First-principles data

Within r2SCAN+rVV10, the reaction HF(g) → HF(surface, split or whole) on HF-dosed hydroxylated m-ZrO₂(1̄11), 4.5 bridging OH/nm² before dosing and 6.0 HF/nm² adsorbed (in-plane supercell area: 1.33 nm2) (remark: not checked against measurements; a rebuilt layer, which a real surface needn't reach) is found to have an average ΔE of reaction over the coverage range from zero to the present coverage of -1.62 eV and a mean reaction energy between 4.5 nm⁻² and this coverage of -1.14 eV. Within RPBE//r2SCAN+rVV10, the reaction 1/2 I2(g) → I(surface) on I-covered NiAl(110) at a coverage of 4.3 I atoms/nm², starting from the clean surface (in-plane supercell area: 0.92 nm2) (remark: r2SCAN+rVV10 missed its lab check) is found to have an average ΔE of reaction over the coverage range from zero to the present coverage of -1.09 eV and a mean reaction energy between 1.1 nm⁻² and this coverage of -1.10 eV. Within r2SCAN+rVV10, the reaction HF(g) → HF(surface, split or whole) on H-terminated Si(100)-(2×1), one H per dimer atom, with 2.5 HF per nm² adsorbed (in-plane supercell area: 1.18 nm2) (remark: this method missed its lab check on metals; a rebuilt layer, which a real surface needn't reach) is found to have an average ΔE of reaction over the coverage range from zero to the present coverage of -1.37 eV and a mean reaction energy between 1.7 nm⁻² and this coverage of -1.22 eV. The reaction HF(g) → HF(surface, split or whole) on (100)-(2×1) Si₀.₅Ge₀.₅ with a single H on each dimer atom, having adsorbed 4.9 HF per nm² (in-plane supercell area: 1.23 nm2) was studied in RPBE//r2SCAN+rVV10 (remark: r2SCAN+rVV10 missed its lab check on metals; a rebuilt layer, which a real surface needn't reach; one random arrangement of the alloy), where its average ΔE of reaction over the coverage range from zero to the present coverage equals -0.88 eV and its mean reaction energy between 3.3 nm⁻² and this coverage equals -0.98 eV.